Calculated properties

Crystal  Space group  Case  lab value  Functional  Remark  Calculated band gap [eV]
Ba4P2O  Cmce, no. 64  (110) slab, film thickness 6.5 Å  -  HSE06  -  1.28
TiSiC2  R3m, no. 160  (11-20) slab, film thickness 7.9 Å  -  r2SCAN  doubtful: the cells may differ in a second way, such as a distortion that only some of them made, so their differences needn't come from the stated change  0.30
LaMg5Sr4  P4/mmm, no. 123  (110) slab, film thickness 8.6 Å  -  HSE12s  -  0.00
Na2Tl3Br5  -  (100) film, about 13 Å thick (on the ordered crystal's own axes)  -  HSE12+SOC  -  3.37
Sr4SiGeO8  Cmmm, no. 65  -  -  DD-r2SCANH  -  6.46
LaTaN2O  P21/m  (010) surface, 3.9 Å film  bulk LaTaN2O (phase not stated): optical gap 2.0 eV (powder, diffuse reflectance onset)  HSE06  -  3.51
In3Ni2  P-3m1, no. 164  -  -  HISS  -  0.00
Co3Ir  P-6m2, no. 187  -  -  HSE06  -  0.00